* cubic perovskite potassium zinc trifluoride, [001] axis strained by -2.4%, remaining dimensions unchanged: GGA-PBE E_strained − E_unstrained 3.189 meV atom⁻¹, σ_uniaxial (tensile > 0) -3.163 GPa
* ordered In0.5Al0.5N (space group P3m1), +1.5% equibiaxial strain in (0001), other strain components zero: MACE-MPA-0 (machine-learned potential) E_strained − E_unstrained 5.730 meV atom⁻¹, ⟨σ∥⟩ (tension positive) 4.427 GPa
* BiSbSnTe4, nanosheet, +1% in-plane uniaxial strain perpendicular to the shortest lattice vector: PET-OMat-S (machine-learned potential) E_strained − E_unstrained 0.392 meV atom⁻¹, uniaxial stress (tension positive) 0.526 N/m
* MgO6Zn5 (space group Cm), (001) in-plane biaxial strain of -1.2%: SevenNet-0 (machine-learned potential) E_strained − E_unstrained 2.380 meV atom⁻¹, ⟨σ∥⟩ (tension positive) -2.583 GPa
* C2N2Ti3V (space group R-3m), [0001] axis strained by +1.6%, remaining dimensions unchanged: GFN1-xTB (tight binding) E_strained − E_unstrained 3.018 meV atom⁻¹, σ_uniaxial (tensile > 0) 5.917 GPa
* BiInO3 (space group Pnma), +3% biaxial strain in the (001) plane, other dimensions held: PBE+D3 E_strained − E_unstrained 21.81 meV atom⁻¹, ⟨σ∥⟩ (tension positive) 7.491 GPa
* vacancy-ordered double perovskite Cs2SnCl6 (space group Fm-3m), +0.8% uniaxial strain along [001]: r2SCAN+D3(BJ) E_strained − E_unstrained 0.040 meV atom⁻¹, σ_uniaxial (tensile > 0) 0.123 GPa
* MoReTe4 (space group C2/m), +2.4% uniaxial strain along [010], other dimensions held: rev-vdW-DF2 (remark: doubtful) E_strained − E_unstrained 5.070 meV atom⁻¹
* ordered Ga0.5Al0.5As0.25P0.75 (space group Fmm2), -1% axial strain in the [010] direction: GFN1-xTB (tight binding) E_strained − E_unstrained 0.661 meV atom⁻¹, σ_uniaxial (tensile > 0) -1.001 GPa
* yttrium orthoniobate (space group P2/c), (010) in-plane biaxial strain of -0.75%: GGA-PBE E_strained − E_unstrained 1.450 meV atom⁻¹, ⟨σ∥⟩ (tension positive) -2.395 GPa
* Ba2TiSnO6 (space group P4/mmm), +1.5% uniaxial strain along [110]: PET-OMat-S (machine-learned potential) E_strained − E_unstrained 2.265 meV atom⁻¹, σ_uniaxial (tensile > 0) 3.444 GPa
* ordered Ba0.5Sr0.5TiO3 (space group Fm-3m), [111] axis strained by +3%, remaining dimensions unchanged: CHGNet 0.3.0 (machine-learned potential) E_strained − E_unstrained 9.247 meV atom⁻¹, σ_uniaxial (tensile > 0) 7.594 GPa
* ordered CdS0.5Te0.5 (space group Cm), (010) in-plane biaxial strain of +3%: Stillinger-Weber (force field) E_strained − E_unstrained 15.18 meV atom⁻¹, ⟨σ∥⟩ (tension positive) 2.711 GPa
* SeTeW (space group P3m1), (0001) in-plane biaxial strain of -3.6%: rev-vdW-DF2 E_strained − E_unstrained 38.00 meV atom⁻¹, ⟨σ∥⟩ (tension positive) -7.775 GPa
* Cr2NbSi6 (space group C222), (001) in-plane biaxial strain of +1%: PET-MAD-S 1.6 (machine-learned potential) E_strained − E_unstrained 2.833 meV atom⁻¹, ⟨σ∥⟩ (tension positive) 3.533 GPa
* ordered Sc0.6Al0.4N (space group C2/m), [100] axis strained by +1.5%, remaining dimensions unchanged: PET-OMAD-S (machine-learned potential) E_strained − E_unstrained 3.201 meV atom⁻¹, σ_uniaxial (tensile > 0) 6.737 GPa
* ordered Ge0.25Si0.75 (space group Imm2), (010) in-plane biaxial strain of +0.5%: SevenNet-0 (machine-learned potential) E_strained − E_unstrained 0.503 meV atom⁻¹, ⟨σ∥⟩ (tension positive) 0.743 GPa
* ordered RuCl2.5Br0.5 (space group Amm2), (001) in-plane biaxial strain of -3%: PBE+D3(BJ) (remark: doubtful) E_strained − E_unstrained 11.40 meV atom⁻¹
* ordered Hg0.125Zn0.875Se0.125Te0.875 (space group Pm), +2% axial strain in the [001] direction: Stillinger-Weber (force field) E_strained − E_unstrained 2.385 meV atom⁻¹, σ_uniaxial (tensile > 0) 1.374 GPa
* HfO6SnZn2 (space group R3), -0.5% axial strain in the [11-20] direction: SevenNet-l3i5+D3(BJ) (machine-learned potential) E_strained − E_unstrained 0.183 meV atom⁻¹, σ_uniaxial (tensile > 0) -1.000 GPa
* tausonite (strontium titanium trioxide), [111] axis strained by +1.5%, remaining dimensions unchanged: HSE (remark: doubtful: it includes the strain energy of another functional's geometry) E_strained − E_unstrained -3.895 meV atom⁻¹
* In2Ga3AlAs6 (space group Cm), -1% uniaxial strain along [100]: PET-OMat-S (machine-learned potential) E_strained − E_unstrained 0.800 meV atom⁻¹, σ_uniaxial (tensile > 0) -0.988 GPa
* WSTe (space group P-6m2), +1.2% uniaxial strain along [11-20]: PBEsol0 (remark: doubtful: it includes the strain energy of another functional's geometry) E_strained − E_unstrained 3.000 meV atom⁻¹
* ordered Sn0.1Si0.4Ge0.5 (space group I-4m2), (001) in-plane biaxial strain of -2.4%: PET-OMat-S (machine-learned potential) E_strained − E_unstrained 10.38 meV atom⁻¹, ⟨σ∥⟩ (tension positive) -3.036 GPa
* HfTaC2 (space group Cm), -1% biaxial strain in the (001) plane: MACE-MPA-0 (machine-learned potential) E_strained − E_unstrained 5.464 meV atom⁻¹, ⟨σ∥⟩ (tension positive) -7.543 GPa
* ordered Sn0.5Ge0.5O2, nanosheet, uniaxially strained by +1.6% along a shortest lattice vector, transverse dimensions unchanged: rigid-ion Morse (force field) E_strained − E_unstrained 3.355 meV atom⁻¹, uniaxial stress (tension positive) 2.388 N/m
* RbBi2 (space group Fd-3m), -1% biaxial strain in the (001) plane: revPBE E_strained − E_unstrained 0.323 meV atom⁻¹, ⟨σ∥⟩ (tension positive) -0.134 GPa
* hexagonal tantalum diboride, (0001) in-plane biaxial strain of -0.75%: PET-OMat-S (machine-learned potential) E_strained − E_unstrained 1.807 meV atom⁻¹, ⟨σ∥⟩ (tension positive) -4.110 GPa
* orthorhombic ZnSiN2 (space group Pna21), -2% biaxial strain in the (010) plane: PET-MAD-S 1.6 (machine-learned potential) E_strained − E_unstrained 10.19 meV atom⁻¹, ⟨σ∥⟩ (tension positive) -8.077 GPa
* Ag3W4 (space group Fmm2), [001] axis strained by -4.5%, remaining dimensions unchanged: EAM (force field) E_strained − E_unstrained 34.72 meV atom⁻¹, σ_uniaxial (tensile > 0) -15.46 GPa
* wurtzite GaN (space group P63mc), +2% uniaxial strain along [0001]: Stillinger-Weber (force field) E_strained − E_unstrained 4.397 meV atom⁻¹, σ_uniaxial (tensile > 0) 6.185 GPa
* C2N3Nb2W3 (space group Pm), (010) in-plane biaxial strain of +2%: LDA (remark: doubtful) E_strained − E_unstrained 20.49 meV atom⁻¹